Computed values

Ru (Fm-3m), Rh substituting for Ru at an intrinsic stacking fault (ISF) on (111) | r2SCAN (VASP) | Bader charge of Rh (on the site nearest the fault plane) -0.2 e | shortest Rh-Ru distance (on the site nearest the fault plane) 2.634 Å | displacement of Rh off its site (on the site nearest the fault plane) 0.01 Å | Bader charge of Rh (far from the fault) -0.2 e | shortest Rh-Ru distance (far from the fault) 2.690 Å | displacement of Rh off its site (far from the fault) 0.00 Å
LaPd2In (P63/mmc), r2SCAN structure | PBEsol + Boltzmann transport with a constant mean free path (remark: not checked against measurements) | transverse orbital magnetoresistance Δρ/ρ (averaged over three axes, with field times mean free path at 100 T nm) 2.5 % | transverse orbital magnetoresistance Δρ/ρ (averaged over three axes, with field times mean free path at 1000 T nm) 43 % | longitudinal orbital magnetoresistance Δρ/ρ (averaged over three axes, with field times mean free path at 100 T nm) 1.6 % | longitudinal orbital magnetoresistance Δρ/ρ (averaged over three axes, with field times mean free path at 1000 T nm) 19 %
H/W(110) with 14.2 H atoms nm⁻² adsorbed on the originally clean surface, reaction 1/2 H2(g) → H(surface), lateral cell area of 0.85 nm² | r2SCAN+rVV10 (remark: this method missed its lab check) | mean reaction energy (from zero up to this coverage) -0.83 eV | mean reaction energy (from 10.6 per nm² up to this coverage) -0.76 eV
gaseous CaCl2, name: calcium dichloride | ωB97X-D3(BJ) | Ca-Cl distance (center to ligand) 2.455 Å | Cl-Ca-Cl angle 180 degrees
RhAl (Pm-3m), bound N–vacancy pair, with the vacancy on the Al site,, N with 4 Al and 1 Rh neighbors, one Rh leaving its site to form the antisite Rh_Al | r2SCAN (remark: rough, from a coarse k-mesh) | relaxation volume 0.8 Å³
Si(100)-(2×1), with one H on each dimer atom, reaction Si-H* + TiI4 → Si-TiI3* + HI, 1.18 nm² cell | rev-vdW-DF2//r2SCAN+rVV10 (remark: not checked against measurements) | reaction energy (from the separated reactants to the adsorbed products) 0.74 eV | reaction energy (from the separated reactants to the separated products) 1.01 eV | desorption energy of the gaseous product 0.27 eV
TaP (I41md), self-supporting film (orientation (112), thickness 0.43 nm), asymmetric slab of 4 atomic layers, Ta-terminated top surface, T = 300 K, transport along [1-10] | PBEsol + non-self-consistent spin-orbit coupling on rescaled r2SCAN geometries (remark: not checked against measurements; very sensitive to the Fermi level) | ballistic conductance per width (Fermi level shifted by -0.2 eV) 2.86 G₀/nm | ballistic conductance per width (Fermi level shifted by -0.1 eV) 1.40 G₀/nm | ballistic conductance per width (Fermi level shifted by +0.1 eV) 1.07 G₀/nm | ballistic conductance per width (Fermi level shifted by +0.2 eV) 1.89 G₀/nm
substitutional N at an inner S site in a freestanding TiS3 monolayer | rev-vdW-DF2 (remark: such values missed their lab check) | transition level above valence band (+1/0) -0.34 eV | transition level below conduction band (+1/0) 0.64 eV | transition level relative to the vacuum level (+1/0) -5.92 eV | transition level above valence band (0/-1) 0.38 eV | transition level below conduction band (0/-1) -0.08 eV | transition level relative to the vacuum level (0/-1) -5.20 eV
hydroxylated m-ZrO2(-111), bridging OH coverage 4.5 nm⁻², reaction Hf(NEtMe)4 → Hf(NEtMe)3* + NEtMe* (with further changes of bonds; Hf(NEtMe)4 = tetrakis(ethylmethylamido)hafnium), 1.33 nm² surface unit cell, gas-phase pressure of 10 Pa | transition-state theory on HSE06-D3(BJ)//r2SCAN+rVV10 (remark: r2SCAN+rVV10 missed its lab check on sticking probabilities; a higher saddle may lie on the way; an upper limit; includes a rearrangement of the surface; no saddle was found; other bonds change too) | log10 of the net rate per site in s⁻¹, ignoring competing reactions (150 °C) 4.1 | log10 of the net rate per site in s⁻¹, ignoring competing reactions (250 °C) 4.1 | log10 of the net rate per site in s⁻¹, ignoring competing reactions (350 °C) 4.0 | log10 of the net rate per site in s⁻¹, ignoring competing reactions (450 °C) 4.0
TiB2 (P6/mmm), vacancy-mediated ruthenium diffusion, on the Ti sublattice, in a pair with one Ti vacancy | optB86b-vdW on r2SCAN geometries (remark: the same calculation in r2SCAN missed its lab check; may not be converged with the cell's size) | activation energy of diffusion at a fixed vacancy concentration 4.93 eV
transition state 2 of the aqueous-phase Si(OH)3-NHSi(CH3)3 + H3PO4 reaction (Si–N scission, cluster model of SiCN), 3 further explicit waters, etchant at 1 mol/L, associative path; at this point: Si-N breaks and H transfer | B3LYP-D4/C-PCM | Si-N distance (bond to the leaving group) 2.457 Å | magnitude of the imaginary frequency 119 cm-1
unsaturated Ga bond with As_2O back-bonds near the interface of Al2O3 on cation-terminated In0.5Ga0.5As(001), 0.5 Å into the In0.5Ga0.5As from interface 2, the lower cation-terminated (001) face of In0.5Ga0.5As against Al2O3, total charge 0, reaction: Ga• + H2 → Ga-H + H | r2SCAN (remark: one path at one site in one model; the released atom ends up bonded, not free; not checked against measurements) | energy of the transition state relative to the neutral dangling bond alone and H2 in the gas 0.98 eV | reaction energy from separated reactants to separated products 1.65 eV
TaN (P-6m2), diffusion of interstitial boron, in its stable configuration B displaces N and occupies its site, in the direction of fastest diffusion, which lies in the (001) plane | r2SCAN+rVV10 + harmonic transition-state theory on rescaled r2SCAN geometries and vibrations (remark: not checked against measurements; the path seems to pass a lower site, so the real barrier is higher; most of the impurity would be trapped at vacancies, so a measured diffusivity would be lower; reaching this path from the most stable site may cost more) | log10 of the diffusivity in m²/s (100 °C) -14.4 | log10 of the diffusivity in m²/s (400 °C) -11.0 | log10 of the diffusivity in m²/s (800 °C) -9.5 | activation energy of diffusion (Arrhenius slope at 400 °C) 0.56 eV | log10 of the diffusion prefactor D0 in m²/s (400 °C) -6.8
Int2 (SiH2(OH)-SnH3 + HF, Si–Sn cleavage, SiGeSn cluster model, aq.), 3 further explicit waters, etchant at 1 mol/L, associative path; at this point: adduct | ωB97M-V/SMD//B3LYP-D4 | Si-Sn Wiberg bond order (bond to the leaving group) 0.95 | intrinsic atomic orbital charge on the central Si 0.84 e | intrinsic atomic orbital charge on the leaving Sn 0.46 e | Si-F Wiberg bond order (new bond) 0.49
amorphous oxide with a metal composition of In:Ga:Zn = 1:1:2, O atom (neighbours Zn at 1.94 Å (which has 4 O), Zn at 2.10 Å (5 O), In at 2.18 Å (5 O), In at 2.30 Å (6 O)), pristine structure from quench run 3, 1 eV line broadening, absolute energy scale set by the measured peak of ZnO | r2SCAN with a full core hole (remark: such values missed their lab check; a learned potential made the glass) | onset of the O K-edge absorption (where the cross-section reaches 0.25 Mb) 531.44 eV | centroid of the O K-edge absorption (over 528 to 548 eV) 537.99 eV | peak energy of the O K-edge absorption (1st of 2 peaks) 532.7 eV | peak energy of the O K-edge absorption (2nd of 2 peaks) 538.0 eV
gas-phase dissociative ionization e⁻ + MoO2MeCl → MoO2Me⁺ + Cl + 2 e⁻ | PBE0-D3(BJ)//ωB97X-D3(BJ) (remark: not checked against measurements) | thermochemical threshold energy at 0 K 13.09 eV
monoclinic HfO2 (P21/c), phosphorus incorporated on the oxygen sublattice (P_{O}), O_3c site, defect charge +5, P relaxed to an interstitial-like position next to the vacated site, n_def = 1×10²⁰ cm⁻³, without scattering by free carriers | PBEsol (partly with r2SCAN force constants) + T-matrix and Boltzmann transport (remark: the same calculation in r2SCAN missed its lab check on dopants that give free carriers; the defect's scattering is probably a little low; the host's anharmonic force constants fit less well than usual) | mean phonon-defect scattering rate from the force-constant change alone (1.5 THz) 19 ns⁻¹ | mean phonon-defect scattering rate from the force-constant change alone (2 THz) 65 ns⁻¹ | mean phonon-defect scattering rate from the force-constant change alone (3 THz) 140 ns⁻¹ | mean phonon-defect scattering rate from the force-constant change alone (4 THz) 150 ns⁻¹ | mean phonon-defect scattering rate from the force-constant change alone (6 THz) 180 ns⁻¹ | mean phonon-defect scattering rate from the force-constant change alone (8 THz) 200 ns⁻¹
a single Mo adatom on one layer of pseudomorphic Co on Rh(111) | PBEsol (remark: the added element's arrangement is assumed) | distance to the nearest Co atom (at the easiest hop's saddle) 2.12 Å | height above the clean surface's outermost atom (at the easiest hop's saddle) 1.26 Å | Bader charge (at the easiest hop's saddle) 0.41 e | magnitude of its Hirshfeld spin moment (at the easiest hop's saddle) 0.57 μB
AlN, boron-vacancy pair (B_{Al}–V_{Al}), net charge -3 e | r2SCAN (remark: such values missed their lab check) | initial-state N 1s binding-energy shift from the perfect crystal (one atom 1.1 Å from the defect's centre) -2.44 eV | initial-state N 1s binding-energy shift from the perfect crystal (mean over 2 atoms 2.3 Å from the defect's centre) -1.07 eV | initial-state N 1s binding-energy shift from the perfect crystal (one atom 2.6 Å from the defect's centre) -2.99 eV | initial-state N 1s binding-energy shift from the perfect crystal (one atom 2.8 Å from the defect's centre) -2.53 eV | initial-state N 1s binding-energy shift from the perfect crystal (one atom 3.2 Å from the defect's centre) -1.10 eV | initial-state N 1s binding-energy shift from the perfect crystal (one atom 3.5 Å from the defect's centre) -2.85 eV
TiAl (P4/mmm), B migration by the interstitial mechanism, in the fastest direction, along [001], under 1 bar each of B2H6 and H2, as if the solution stayed dilute and no compound formed | r2SCAN + harmonic transition-state theory (remark: not checked against measurements; run without spin, though r2SCAN would give the crystal moments; beyond the dilute limit, so only a formal value) | log10 of the permeability in atoms/(m s) (100 °C) -2.0 | log10 of the permeability in atoms/(m s) (400 °C) 11.5 | log10 of the permeability in atoms/(m s) (800 °C) 17.9
NaCl-type Al0.83Sc0.17N with Gd substituting 2.08% of the cations, σ = 0, single SQS configuration, Al39Sc8GdN48 | r2SCAN+rVV10 (remark: not checked against measurements) | lattice constant a 4.156 Å
Si nitride Si-N bond cleavage by H2PO4⁻ (Si(NHSiH3)3-NH2 cluster, aqueous phase), explicit solvation by 3 further H2O, 1 mol dm⁻³ etchant, by an associative mechanism | ωB97M-V/SMD//B3LYP-D4 (remark: this method missed its lab check) | electronic energy of the reactant complex relative to the separated reactants -49.4 kJ/mol | electronic energy of the first transition state relative to the separated reactants (Si-O forms) -39.1 kJ/mol | electronic energy of the intermediate relative to the separated reactants (adduct) -88.6 kJ/mol | electronic energy of the second transition state relative to the separated reactants (Si-N breaks) -75.9 kJ/mol | electronic energy of the product complex relative to the separated reactants -117.5 kJ/mol
isolated K atom on unsupported graphene with a tetravacancy centred on one C site, its three neighbours also missing, at the first-order saddle point of the penetration path | r2SCAN+rVV10 | distance from the sheet's mid-plane 0.00 Å | Bader charge of K 0.76 e | shortest K-C distance 2.39 Å | deformation energy of the sheet 0.73 eV
zinc-blende SiC, lithium at an interstitial site (Li_{i}), net charge +1 e | HSE06 | distance from Li to C (the 4 nearest C) 1.89 Å | stretching force constant between Li and C (the 4 nearest C) 5.1 eV/Å² | distance from Li to Si (the 6 nearest Si) 2.25 Å | stretching force constant between Li and Si (the 6 nearest Si) 5.0 eV/Å²